* Ru₃WSi₂(110) surface in P4/mmm: PET-MAD, on structures that it relaxed and DFT didn't (remark: on (110), with the saddle 0.32 eV below the gas) barrier to splitting gaseous H2 by a learned potential, which relaxed the structures 0.00 eV
* WNb₃Se₈ in Cm, compare: mixture: DFT (LDA) volume in LDA 20.14 Å³ per atom, formation energy in LDA -0.820 eV per atom, largest moment on an atom in LDA 0.00 μB
* Ni₃TeSe in R3: r2SCAN+rVV10 (remark: with most of the surface rearranged) mean surface energy of the equilibrium shape 0.757 J/m², share of the equilibrium shape on its main form of face 65 %, flatness of the equilibrium shape 1.53, elongation of the equilibrium shape 1, sphericity of the equilibrium shape 0.89, formation energy of a 5 nm particle -0.127 eV per atom
* ZnHgGeS₄ in I4̄: hybrid DFT (HSE06) theoretical band gap 2.5 eV